First-principles data

According to ωB97M(2)//PBE0-D3(BJ), the gas-phase reaction InI3 + H2O → InI2(OH) + HI (remark: not checked against measurements) has a reaction enthalpy ΔH$_r$ at T = 298 K of 111.6 kJ/mol. At the r²SCAN+rVV10 level, a ferroelectric o-phase (Pca21) Hf$_{0.5}$Zr$_{0.5}$O$_2$ (001) layer between two grounded W (110) contacts (8 cation planes thick, ordered alloy, bcc W strained to fit the film, abrupt single-domain model, polarization counted from cubic fluorite, with Nb in place of all the outermost cations and 1/2 O added for each outermost cation at its top interface, polarized away from the top interface, at the interface that the polarization points toward) (remark: not checked against measurements) shows an areal density of O(film)–W(electrode) contacts of 8.8 per nm², a length of the shortest contact between oxygen in the film and tungsten in the electrode of 2.02 Å, an average O–W contact length (O in the film, W in the electrode) of 2.09 Å, an areal density of Zr(film)–W(electrode) contacts of 15.1 per nm², a length of the shortest contact between zirconium in the film and tungsten in the electrode of 2.82 Å and an average Zr–W contact length (Zr in the film, W in the electrode) of 3.26 Å. At the r²SCAN+rVV10//rev-vdW-DF2 level, Al(C$_2$H$_5$)$_2$F(ads) on CoAl(110) with Al/Co termination (remark: the same calculation in rev-vdW-DF2 missed its lab check on binding energies; some starts fell apart, so it may be short-lived; the slab's lower magnetic state isn't used) shows a harmonic free energy of adsorption at 10 Pa and 200 °C of -0.62 eV, a harmonic free energy of adsorption at 10 Pa and 300 °C of -0.32 eV and a harmonic free energy of adsorption at 10 Pa and 400 °C of -0.03 eV. At the r²SCAN ΔSCF on r²SCAN+rVV10 geometries level, a Si atom (in Cl3H2HfO3Si; bonded to 3 O, and to O of the surface) of the adsorbed product of the step Si-O-H* + HfCl4 → Si-O-HfCl3* + HCl (earlier: SiCl4 binds at O-H and loses Cl as HCl, then H2O replaces the grafted group's Cl with OH, releasing HCl (three times)) on (101)-oriented α-cristobalite SiO$_2$ with a single-silanol surface concentration of 4.9 × 10¹⁴ cm⁻² (0.61 nm⁻² coverage) (remark: not checked against measurements; the product may have lower forms) shows a shift in Si 2p3/2 core ionisation energy relative to silicon attached to 4 Cl in SiCl$_4$ gas of -1.93 eV, a Si 2p3/2 CLS in the initial-state approximation, relative to Si bonded to 4 Cl in an isolated SiCl$_4$ molecule of -1.95 eV and an electronic relaxation part of the silicon 2p3/2 XPS shift, referenced to Si attached to 4 Cl in SiCl$_4$ vapour of 0.02 eV. At the HSE06 on r²SCAN geometries level, a Ga atom (bonded to 4 O at 1.80 to 1.91 Å) in InGaZnO$_4$ in the amorphous phase (undefected host, quenched structure no. 2) (remark: such values missed their lab check; a learned potential made the glass) shows a ⁷¹Ga quadrupole coupling C_Q (eQV_zz/h) of 29.2 MHz. At the RPBE//rev-vdW-DF2 level, SiH2I2 adsorbed on Si/Ti-terminated C54-TiSi2(131) (axes a < b < c) (remark: the same calculation in rev-vdW-DF2 missed its lab check; an adsorbate has partly split; some starts fell apart, so it may be short-lived) shows a surface binding energy of the adsorbate, E$_b$ (negative if bound) of -0.97 eV and a formation energy taking HI(g), SiH$_4$(g) and H$_2$(g) as reference states of -2.20 eV. At the r²SCAN level, GaAs [F$\bar{4}$3m] (under equibiaxial tensile strain in the (111) plane, relaxed along the normal) shows a d(Ga–As) of the most stretched bond at biaxial strain ε = 10% of 2.641 Å, a d(Ga–As) of the most stretched bond at biaxial strain ε = 12% of 2.681 Å, a d(Ga–As) of the most stretched bond at biaxial strain ε = 14% of 2.721 Å, a d(Ga–As) of the most stretched bond at biaxial strain ε = 16% of 2.762 Å, a d(Ga–As) of the most stretched bond at biaxial strain ε = 18% of 2.804 Å and a d(Ga–As) of the most stretched bond at biaxial strain ε = 20% of 2.847 Å. At the r²SCAN+rVV10 level, the etch step (*Ge)2(*GeF)GeF + HF(g) → (*Ge)(*GeF)GeF2 + *GeH (HF breaking the Ge-Ge back bond) on Ge(100)-(2×1), with one F on each dimer atom (1.28 nm² cell) shows a Ge-F distance at the transition state (a bond that the reaction forms) of 1.94 Å, a Ge-H distance at the transition state (a bond that the reaction forms) of 1.89 Å, a scissile F–H bond length in the transition structure of 1.12 Å, a TS bond distance of the Ge–Ge bond cleaved in the reaction of 3.10 Å and a lower bound on the imaginary frequency of the transition state of 543 cm-1. According to B2GP-PLYP-D3(BJ)//ωB97X-D3(BJ), the gas-phase dissociative ionization e⁻ + BCl2(O2CH) → BCl(O2CH)⁺ + Cl + 2 e⁻ (remark: not checked against measurements) has a thermodynamic energy threshold E$_{thr}$ at 0 K of 11.92 eV. According to r²SCAN, Ti_Al antisite paired with an Al interstitial in TiAl$_3$ [I4/mmm] (energetically most favorable configuration among those sampled, TiAl3 prototype, Strukturbericht D0_22) has an Ω$_{rel}$ (supercell size: 108 sites) of 26.1 Å³. According to scalar-relativistic ωB97M-V, an isolated neutral V–Se atom pair (head-on impact, CM-frame energies, lowest electronic state obtained) (remark: not checked against measurements) has an apsis of the collision at 1000 eV of 0.543 Å and an apsis of the collision at 3000 eV of 0.381 Å. At the r²SCAN+rVV10 level, the tetragonal polymorph of ZrO$_2$ (P42/nmc) with cerium replacing 6.25% of the host cations (lattice-matched to the polar phase's (111) plane under 0% biaxial strain, own minimum-energy orientation, cation disorder from a single Zr$_{30}$Ce$_2$O$_{64}$ SQS) shows a mean Ce charge state from Bader partitioning, positive for electron loss of 2.42 e, a mean Zr charge state from Bader partitioning, positive for electron loss of 2.70 e and a mean O charge state from Bader partitioning, positive for electron loss of -1.34 e. According to rev-vdW-DF2, CH$_2$C(CH$_2$)NC(CH$_2$)N* → CH$_2$C(CH$_2$)N* + CH$_2$CN* over Ni-terminated δ-Ni$_2$Si (100) (b < a < c) has a breaking N-C bond distance at the TS of 2.06 Å, a TS imaginary mode frequency with a frozen slab (absolute value) of 282 cm-1, a net adsorbate charge at the transition state from Bader analysis of -2.02 e and a ZPE difference between transition state and initial state of -0.09 eV. According to r²SCAN on HSE06 geometries, a pair made of a substitutional Ge atom and a substitutional N atom (GeSi–NSi) in diamond cubic Si (charge 0, spin 1/2, about C3v symmetry, nucleus: N with 3 Si at 1.84 Å, part of the defect, 3.09 Å from the atom with the most spin) (remark: sensitive to the k-mesh; in a test radical the isotropic part was over 25% off the all-electron value) has a ¹⁴N isotropic hyperfine coupling constant of 40.8 MHz and a nitrogen-14 anisotropic hyperfine parameter (A∥ − a)/2 of 2.38 MHz. According to RPBE, the Σ11 (441)/(-2-25)[1-10] asymmetric tilt grain boundary in CsCl-type IrAl (remark: not checked against measurements) has a work of separation of 2.71 J/m^2. According to RPBE//r²SCAN+rVV10, the etch step *AlBr + *Br → AlBr2(g) (the Al is an adatom, and takes Br from the terrace) on RuAl(110) with 4.0 Br per nm² on the terrace (1.00 nm^2 surface supercell) (remark: not checked against measurements; its electronic state is in doubt; other bonds change too; r2SCAN+rVV10's magnetism here may be an artefact; the saddle may be that of another motion) has an E$_a$ of 0.93 eV and a reverse barrier from the adsorbed products of 0.97 eV. At the HSE06 at r²SCAN's lattice level, the N self-interstitial (N$_\text{i}$) in beta-Si$_3$N$_4$ [P6$_3$/m] (charge -3, C3h symmetry, atom: the defect's N, with 3 Si as neighbours) shows a highest local vibrational mode (LVM) frequency with only this atom allowed to move of 903 cm-1. According to CCSD(T)//ωB97X-D3(BJ), cleavage of the CF$_3$O–H bond in gas-phase CF$_3$OH (parent molecule: trifluoromethanol) (remark: not checked against measurements) has a ΔE$_{diss}$(0 K) of 5.07 eV. At the r²SCAN + T-matrix and Boltzmann transport level, Cl at the O position (ClO) in beta-Ga$_2$O$_3$ (threefold-coordinated O site with two octahedral Ga neighbors, +1 charge state, free-carrier scattering neglected, defect concentration 1 × 10²⁰ cm⁻³) (remark: this method missed its lab check on dopants that give free carriers; the defect's scattering is probably a little low; the longest shear waves are probably too slow) shows an average inverse relaxation time for phonon-defect scattering at 1 THz of 0.15 ns⁻¹. According to rev-vdW-DF2, Ti(CH$_2$)(CH$_3$)(ads) → Ti(CH$_3$)(ads) + CH$_2$(ads) on TiSi(210) (Si termination, cell axes b < c < a) has a breaking Ti-C bond distance at the TS of 3.21 Å, a TS imaginary mode frequency with a frozen slab (absolute value) of 140 cm-1, a net adsorbate charge at the transition state from Bader analysis of -0.78 e and a ZPE difference between transition state and initial state of -0.02 eV. According to B3LYP-D4/C-PCM, the aqueous cleavage of the Si-Si bond of Si(OSiH3)2(SiH3)-SiH3 (a cluster model of silicon under its native oxide) by water (neat H₂O, direct path not via an adduct, 3 added explicit H₂O) (remark: this method missed its lab check) has a Gibbs free energy increase at 25 °C between the two points that define the ωB97M-V barrier of 108.5 kJ/mol. According to rev-vdW-DF2, CH3 adsorbed on Mo(110) (remark: this method missed its lab check on binding energies) has a harmonic free energy of adsorption at 10 Pa and 200 °C of -1.45 eV, a harmonic free energy of adsorption at 10 Pa and 300 °C of -1.20 eV and a harmonic free energy of adsorption at 10 Pa and 400 °C of -0.96 eV. At the r²SCAN+rVV10 level, a 3-layer stack of InSe in AbbA CaaC AbbA stacking (stacking read from the bottom up, capitals denote anions, doped in a symmetric double-gate geometry, carrier temperature 300 K, ions clamped, steps taken as upper minus lower vacuum after extrapolating each to halfway between the outermost atomic planes) (remark: this method missed its lab check) shows a potential step at a hole density of 3×10¹³ cm⁻² of 0.0 mV, a potential step at a hole density of 1×10¹³ cm⁻² of 0.0 mV, a potential step at a hole density of 0.3×10¹³ cm⁻² of 0.0 mV, a potential step at charge neutrality of 0.0 mV, a potential jump when doped with 0.3×10¹³ e⁻/cm² of 0.0 mV and a potential jump when doped with 1×10¹³ e⁻/cm² of 0.0 mV. At the harmonic transition-state theory on RPBE//rev-vdW-DF2 level, the reaction Ti(CH3CH(CH3)O)3(NH3)* → Ti(CH3CH(CH3)O)2(NH3)* + CH3CH(CH3)O* on N/Ti-terminated TiN(100) shows a log10 k$_f$(200 °C) in s⁻¹ of 0.2, a log10 k$_f$(300 °C) in s⁻¹ of 2.5, a log10 k$_f$(400 °C) in s⁻¹ of 4.0 and a base-10 logarithm of the per-site reverse rate constant in s⁻¹ at 300 °C and unit coverages of 2.4. At the GGA-PBEsol level, monoclinic (P21/c) ZrO2 with La on 3.12% of the cation sites, Gd on 3.12% of the cation sites and compensating vacancies on 1.56% of the O sites (stress-free, one quasi-random Zr30LaGdO63 cell) (remark: not checked against measurements) shows a mean electronic dielectric constant of 5.25. At the PBEsol (partly with r²SCAN force constants) + T-matrix and Boltzmann transport level, Ge at the P position (GeP) in zinc-blende BP [F$\bar{4}$3m] (charge state -1, free-carrier scattering neglected) (remark: the same calculation in r2SCAN missed its lab check on dopants that give free carriers) shows a defect concentration at which κ$_{latt}$(300 K) is 10% below its defect-free value of 2.2e+18 cm⁻³ and a defect concentration at which κ$_{latt}$(300 K) is 50% below its defect-free value of 5.1e+19 cm⁻³. At the r²SCAN+rVV10 level, HCl on fluorinated α-Al$_2$O$_3$(0001) with 15.3 bridging F/nm² (molecular adsorption, coverage 0.73 nm⁻²) shows a closest-contact distance between adsorbate H and surface F atoms not bonded to each other of 2.42 Å and a largest Cl-H bond length change, adsorbed minus free molecule of 0.002 Å. According to DD-r²SCAN, B on C's site next to B on C's site in 4H-SiC [P63mc] (in its lowest form at each charge) (remark: not checked against measurements) has a relaxation volume in charge state 0 of 8.8 Å³, a biaxial strain coefficient of the formation energy, (001) plane, tensile strain positive, charge state q = 0 of -124 meV/%, a strain derivative of the defect formation energy for uniaxial stress along [100] (tensile strain positive), charge state 0, minimum over defect orientations of -136 meV/% and a highest slope of formation energy vs. tensile strain among defect orientations, uniaxial stress along [100], charge 0 of 124 meV/%. At the scalar-relativistic Hartree-Fock level, an isolated neutral Te–Pb atom pair (head-on impact, CM-frame energies, lowest electronic state obtained) (remark: not checked against measurements) shows an apsis of the collision at 300 eV of 1.054 Å, an apsis of the collision at 1000 eV of 0.789 Å and an apsis of the collision at 3000 eV of 0.577 Å. According to RPBE ΔSCF on r²SCAN+rVV10 geometries, a surface Ta atom (bonded to 10 Ta, and to Cl of the adsorbate; level with the adsorbate-free surface's top heavy atom; one of 2 alike) beside reacted HCl (split into Cl (on Ta) and H (on Ta)) on adsorbate-free Ta(110) (0.81 nm⁻² coverage) (remark: other products may be lower) has a binding energy of the Ta 4f7/2 photoemission line (zero at the Fermi level, calibrated using one measured line) of 22.04 eV and a tantalum 4f7/2 core-electron binding energy shift (ΔCEBE) from the same level in the substrate of 0.47 eV. At the RPBE//rev-vdW-DF2 level, the reaction MeCpH* → (MeCp)* + H* on Ir(211) (MeCpH: 1-methylcyclopentadiene) (remark: not checked against measurements) shows a reaction energy for separately adsorbed reactants and products of -0.24 eV. At the CCSD(T)//ωB97X-D3(BJ) level, gaseous SiHI2 (name: diiodosilyl radical) (remark: not checked against measurements) shows a vertical ionization energy of 8.09 eV, a vertical electron affinity of 1.90 eV, an adiabatic electron affinity of 2.80 eV and a vertical detachment energy of the anion of 3.31 eV.